Computed values

Formula & Space group & Case & Functional & Result \\
\hline
Nb4Ta4AsP7 & No. 8 & neutral Ta antisite on the Nb site (Ta_Nb) (site 3 of 4), 32-atom cell & r²SCAN+SOC & density of states within about 0.4 eV of the Fermi energy 0.181 states/eV per atom \\
CaMgCu & P4/nmm & - & PBEsol & density of states within about 0.4 eV of the Fermi energy 0.577 states/eV per atom; Voigt–Reuss–Hill shear modulus 21.34 GPa; E_Hill 54.75 GPa; single-crystal elastic constant C11 62.87 GPa; single-crystal elastic constant C12 31.84 GPa; single-crystal elastic constant C13 31.03 GPa \\
Ni3Pt4Co3Fe6 & No. 65 & Al-for-Fe substitution (Al_Fe) (next to 2 Co, 4 Fe, 2 Ni and 4 Pt), 1 in 12 & HSEsol & density of states within about 0.4 eV of the Fermi energy 0.281 states/eV per atom; spin polarisation of the electronic states near the Fermi level -42.34 %; total spin magnetic moment of the cell 54.86 μB; maximum spin magnetic moment on a single atom 3.447 μB \\
CuNiCo4 & No. 174 & Pd-for-Cu substitution (Pd_Cu), 1 in 6 & vdW-DF2 & density of states within about 0.4 eV of the Fermi energy 1.072 states/eV per atom; spin polarisation of the electronic states near the Fermi level -65.98 %; maximum spin magnetic moment on a single atom 1.629 μB \\
HfNb11 & C2/m & neutral Nb vacancy (site 5 of 5), 36-atom cell & PBEsol & density of states within about 0.4 eV of the Fermi energy 1.365 states/eV per atom \\
Au7Mn & No. 139 & - & HISS & density of states within about 0.4 eV of the Fermi energy 0.246 states/eV per atom; maximum spin magnetic moment on a single atom 4.687 μB \\
Y5As3 & No. 193 & - & SG4 & density of states within about 0.4 eV of the Fermi energy 0.725 states/eV per atom \\
Nb3Ti5C4 & No. 8 & neutral Ti vacancy defect (Vac_Ti) (site 3 of 4), 24-atom cell & HSE06 & density of states within about 0.4 eV of the Fermi energy 0.369 states/eV per atom \\